crystal; symmetry; case; functional; remark; result
PbFCl-type CaFCl; -; biaxial ε∥ = +1.2%, (100) plane; GGA-PBE; without LO-TO splitting; ω_max(Γ) 325 cm⁻¹
Cd4SSe2Te; Pm; -; PBE+D3; -; calculated energy gap 0.47 eV
HfO2; P3121, no. 152; +4.5% [11-20]/[1-100] shear strain; GGA-PBEsol; doubtful; direction-averaged hole mass mh (harmonic mean) 1.980 m₀
Ga2CS; R3m, no. 160; -1% uniaxial strain parallel to [0001]; PET-OMat-S (machine-learned potential); without LO-TO splitting; ω_max(Γ) 609 cm⁻¹
WAsI; P-6m2, no. 187; at 1 gigapascals; PBE+D3(BJ); -; cell volume per atom 20.4 Å3/atom
Ba2BiTaO6; Amm2, no. 38; Amm2 symmetry before relaxation; LDA; doubtful: it includes the strain energy of another functional's geometry; E_f -2.85 eV atom⁻¹
TaVO5; Cm; -; GGA-PBEsol; doubtful; average electron effective mass 2.68 m₀
B2CS; R3m, no. 160; at 4.5 gigapascals; GGA-PBEsol; -; "lattice constant a 2.878 Å; mass per unit volume 3.141 g cm⁻³; mean NN distance 1.676 Å; min. S–1NN distance 1.883 Å; longest S bond length in the first coordination shell 1.883 Å; relative change in volume ΔV/V0 -2.813 %"